{"formula": "zb-AlN:Be,Si with Be on 16.7% and Si on 16.7% of cation sites", "case": "stress-free, one quasi-random Al32Be8Si8N48 cell", "xc": "HSE06 on r2SCAN+rVV10 geometries", "remark": "not checked against measurements", "VBO vs. wurtzite phase, anion-site alignment [eV]": -0.35, "conduction-band offset relative to the wurtzite phase, aligned at the anions [eV]": -1.49}